With SCAN, we obtain for WMo₃S₈ (Pmm2) a mh* (harmonic average over directions) of 0.715 m0.
Calculations on YSc₂Al₃N₆ (Amm2) with DFT (PBEsol) yield a mh* (harmonic average over directions) of 0.471 m0.
Calculations on InAl₇N₈ (P3m1) (same cell size and shape as GaAl₇N₈) with DFT (PBE) yield a mh* (harmonic average over directions) of 0.859 m0.
With DFT (PBEsol), we obtain for a sheet of TlI (+0.5% biaxial strain in its plane) a mh* (harmonic average over directions) of 0.289 m0, an elastic strain energy of 0.307 meV atom⁻¹ and a mean in-plane 2D stress (positive = tensile) of 0.169 N/m.